Task: estimate the DFT-r2SCAN result for Cs2KMn(CN)6 (space group #14).
Answer: Cs 5p PDOS per atom integrated over occupied states 6.0, VBM-referenced center of mass of the occupied Cs 5p partial DOS -7.77 eV, K 3p PDOS per atom integrated over occupied states 6.0, VBM-referenced center of mass of the occupied K 3p partial DOS -12.30 eV, Mn 3d PDOS per atom integrated over occupied states 5.5 and VBM-referenced center of mass of the occupied Mn 3d partial DOS -3.04 eV

Task: estimate the DFT-r2SCAN result for NdCu4Ag (space group #216).
Answer: Nd 5d PDOS per atom integrated over occupied states 2.8, Nd 5d-band center vs. EF (occupied states) -2.61 eV, Cu 3d PDOS per atom integrated over occupied states 9.7, Cu 3d-band center vs. EF (occupied states) -3.01 eV, Ag 4d PDOS per atom integrated over occupied states 9.8 and Ag 4d-band center vs. EF (occupied states) -5.02 eV

Q: What does r²SCAN+U give for TlPuTeO6 (space group #46)?
A: The Tl 6s PDOS per atom integrated over occupied states is 1.9, the VBM-referenced center of mass of the occupied Tl 6s partial DOS is -2.88 eV, the Tl 6p PDOS per atom integrated over occupied states is 0.4, the VBM-referenced center of mass of the occupied Tl 6p partial DOS is -2.56 eV, the Pu 6d PDOS per atom integrated over occupied states is 1.6 and the VBM-referenced center of mass of the occupied Pu 6d partial DOS is -3.38 eV.

Q: What does r²SCAN+rVV10 give for Rb2HgTcCl6 (space group #12)?
A: The Rb 4p PDOS per atom integrated over occupied states is 6.0, the VBM-referenced center of mass of the occupied Rb 4p partial DOS is -9.58 eV, the Hg 5d PDOS per atom integrated over occupied states is 10, the VBM-referenced center of mass of the occupied Hg 5d partial DOS is -4.14 eV, the Tc 4d PDOS per atom integrated over occupied states is 5.1 and the VBM-referenced center of mass of the occupied Tc 4d partial DOS is -3.14 eV.

Task: estimate the DFT-r2SCAN result for Y2CuSn3 (space group #69).
Answer: Y 4d PDOS per atom integrated over occupied states 2.2, Y 4d-band center vs. EF (occupied states) -2.20 eV, Cu 3d PDOS per atom integrated over occupied states 9.7, Cu 3d-band center vs. EF (occupied states) -3.59 eV, Sn 5s PDOS per atom integrated over occupied states 1.3 and Sn 5s-band center vs. EF (occupied states) -8.35 eV

Q: What does r²SCAN+rVV10 give for Nb2PtTe6 (space group C2/m)?
A: The Te 5p PDOS per atom integrated over occupied states is 4.1 and the Te 5p-band center vs. EF (occupied states) is -3.11 eV.

Task: estimate the DFT-r2SCAN result for Y3PtSn2 (space group #62).
Answer: Y 4d PDOS per atom integrated over occupied states 2.0, Y 4d-band center vs. EF (occupied states) -2.14 eV, Pt 5d PDOS per atom integrated over occupied states 9.0, Pt 5d-band center vs. EF (occupied states) -3.75 eV, Sn 5s PDOS per atom integrated over occupied states 1.4 and Sn 5s-band center vs. EF (occupied states) -7.67 eV

Q: What does DFT-r2SCAN give for KUSiO5(OH) (space group #4)?
A: The H 1s PDOS per atom integrated over occupied states is 0.3, the VBM-referenced center of mass of the occupied H 1s partial DOS is -6.80 eV, the Si 3p PDOS per atom integrated over occupied states is 0.9, the VBM-referenced center of mass of the occupied Si 3p partial DOS is -3.96 eV, the O 2p PDOS per atom integrated over occupied states is 4.8 and the VBM-referenced center of mass of the occupied O 2p partial DOS is -2.35 eV.

Task: estimate the r²SCAN+U result for monoclinic MnGeO3.
Answer: O 2p PDOS per atom integrated over occupied states 5.1 and VBM-referenced center of mass of the occupied O 2p partial DOS -4.24 eV

Q: What does DFT-r2SCAN give for TiCoIrSn (space group #216)?
A: The Sn 5s PDOS per atom integrated over occupied states is 1.3, the VBM-referenced center of mass of the occupied Sn 5s partial DOS is -9.29 eV, the Sn 5p PDOS per atom integrated over occupied states is 3.1 and the VBM-referenced center of mass of the occupied Sn 5p partial DOS is -4.57 eV.

Q: What does DFT-r2SCAN give for Co3Te4 (space group C2/m)?
A: The Co 3d PDOS per atom integrated over occupied states is 7.9, the Co 3d-band center vs. EF (occupied states) is -1.95 eV, the Te 5s PDOS per atom integrated over occupied states is 1.8, the Te 5s-band center vs. EF (occupied states) is -12.01 eV, the Te 5p PDOS per atom integrated over occupied states is 4.3 and the Te 5p-band center vs. EF (occupied states) is -3.88 eV.

Q: What does DFT-r2SCAN give for Zn5GaAl2 (space group #55)?
A: The Zn 3d PDOS per atom integrated over occupied states is 10, the Zn 3d-band center vs. EF (occupied states) is -7.95 eV, the Ga 4s PDOS per atom integrated over occupied states is 1.4, the Ga 4s-band center vs. EF (occupied states) is -6.45 eV, the Ga 4p PDOS per atom integrated over occupied states is 2.8 and the Ga 4p-band center vs. EF (occupied states) is -4.46 eV.

Q: What does r²SCAN+U give for CoSiF6 (space group #148)?
A: The Co 3d PDOS per atom integrated over occupied states is 7.1, the VBM-referenced center of mass of the occupied Co 3d partial DOS is -1.97 eV, the Si 3p PDOS per atom integrated over occupied states is 0.6, the VBM-referenced center of mass of the occupied Si 3p partial DOS is -6.37 eV, the F 2p PDOS per atom integrated over occupied states is 5.7 and the VBM-referenced center of mass of the occupied F 2p partial DOS is -4.10 eV.

Task: estimate the r²SCAN+rVV10 result for Ni2IrTe6 (space group #162).
Answer: Te 5p PDOS per atom integrated over occupied states 4.1 and Te 5p-band center vs. EF (occupied states) -3.57 eV

Task: estimate the r²SCAN+U result for dioptase (CuSiO3·H2O).
Answer: Cu 3d PDOS per atom integrated over occupied states 9.2, VBM-referenced center of mass of the occupied Cu 3d partial DOS -2.93 eV, H 1s PDOS per atom integrated over occupied states 0.4, VBM-referenced center of mass of the occupied H 1s partial DOS -7.23 eV, Si 3p PDOS per atom integrated over occupied states 0.9 and VBM-referenced center of mass of the occupied Si 3p partial DOS -4.81 eV

Task: estimate the r²SCAN+rVV10 result for K4MnNp3Te8 (space group #166).
Answer: K 3p PDOS per atom integrated over occupied states 6.0, K 3p-band center vs. EF (occupied states) -14.19 eV, Mn 3d PDOS per atom integrated over occupied states 5.3, Mn 3d-band center vs. EF (occupied states) -3.37 eV, Np 6d PDOS per atom integrated over occupied states 2.1 and Np 5f PDOS per atom integrated over occupied states 4.1

Q: What does DFT-r2SCAN give for Eu3BiV4O16 (space group #21)?
A: The Eu 5d PDOS per atom integrated over occupied states is 1.1, the VBM-referenced center of mass of the occupied Eu 5d partial DOS is -2.85 eV, the Eu 4f PDOS per atom integrated over occupied states is 6.1, the VBM-referenced center of mass of the occupied Eu 4f partial DOS is -1.00 eV, the Bi 6s PDOS per atom integrated over occupied states is 1.8 and the VBM-referenced center of mass of the occupied Bi 6s partial DOS is -7.34 eV.

Q: What does DFT-r2SCAN give for Na2MnAlS4 (space group I-4)?
A: The Mn 3d PDOS per atom integrated over occupied states is 5.3, the VBM-referenced center of mass of the occupied Mn 3d partial DOS is -2.63 eV, the Al 3p PDOS per atom integrated over occupied states is 1.7, the S 3p PDOS per atom integrated over occupied states is 4.9 and the VBM-referenced center of mass of the occupied S 3p partial DOS is -2.03 eV.

Q: What does DFT-r2SCAN give for YRuAl4 (space group #51)?
A: The Y 4d PDOS per atom integrated over occupied states is 2.1, the Y 4d-band center vs. EF (occupied states) is -2.24 eV, the Ru 4d PDOS per atom integrated over occupied states is 7.7, the Ru 4d-band center vs. EF (occupied states) is -2.56 eV, the Al 3p PDOS per atom integrated over occupied states is 2.1 and the Al 3p-band center vs. EF (occupied states) is -3.27 eV.

Q: What does DFT-r2SCAN give for Y4PdSn8 (space group #25)?
A: The Y 4d PDOS per atom integrated over occupied states is 2.2, the Y 4d-band center vs. EF (occupied states) is -2.14 eV, the Pd 4d PDOS per atom integrated over occupied states is 9.3, the Pd 4d-band center vs. EF (occupied states) is -3.71 eV, the Sn 5s PDOS per atom integrated over occupied states is 1.4 and the Sn 5s-band center vs. EF (occupied states) is -7.38 eV.

Q: What does r²SCAN+rVV10 give for Cs2Pb2I5Br (space group #38)?
A: The Cs 5p PDOS per atom integrated over occupied states is 6.0, the VBM-referenced center of mass of the occupied Cs 5p partial DOS is -8.00 eV, the Pb 6s PDOS per atom integrated over occupied states is 2.0, the VBM-referenced center of mass of the occupied Pb 6s partial DOS is -7.28 eV, the Pb 6p PDOS per atom integrated over occupied states is 1.6 and the I 5p PDOS per atom integrated over occupied states is 5.4.

Q: What does DFT-r2SCAN give for Zr2GaGe3 (space group #38)?
A: The Zr 4d PDOS per atom integrated over occupied states is 3.2, the Zr 4d-band center vs. EF (occupied states) is -2.36 eV, the Ga 4s PDOS per atom integrated over occupied states is 1.1, the Ga 4s-band center vs. EF (occupied states) is -6.28 eV, the Ga 4p PDOS per atom integrated over occupied states is 2.1 and the Ga 4p-band center vs. EF (occupied states) is -3.51 eV.

Task: estimate the DFT-r2SCAN result for Ca3Rh2H (space group #15).
Answer: Rh 4d PDOS per atom integrated over occupied states 8.9, Rh 4d-band center vs. EF (occupied states) -1.87 eV, H 1s PDOS per atom integrated over occupied states 1.3 and H 1s-band center vs. EF (occupied states) -5.72 eV

Q: What does r²SCAN+rVV10 give for Cs3Pm3NpS8 (space group #166)?
A: The Cs 5p PDOS per atom integrated over occupied states is 6.0, the VBM-referenced center of mass of the occupied Cs 5p partial DOS is -8.26 eV, the Pm 5d PDOS per atom integrated over occupied states is 1.8, the Np 6d PDOS per atom integrated over occupied states is 2.3, the Np 5f PDOS per atom integrated over occupied states is 3.9 and the VBM-referenced center of mass of the occupied Np 5f partial DOS is -0.78 eV.